Simulation summary

- baddeleyite-type TaNO, at 20 GPa: HSE06+BSE refractive index at 589 nm including excitonic effects 2.942
- zinc-blende aluminum nitride, +3% shear deformation between [110] and [001]: HSE06+BSE refractive index at 589 nm including excitonic effects 2.272; vs lab value: unstrained AlN (P63mc): refractive index = 2.15 (infrared)
- ordered MgGa0.5Al1.5O4 (R3m, no. 160), (10-10)-plane biaxial strain: -1.2%: G0W0+BSE refractive index at 589 nm including excitonic effects 1.757
- wadsleyite (Mg2SiO4) (Imma), +3.6% biaxial strain in the (001) plane: HSE06+BSE refractive index at 589 nm including excitonic effects 1.751; vs lab value: unstrained Mg2SiO4 (beta, Imma): refractive index = 1.702 (mean index of birefringent phase)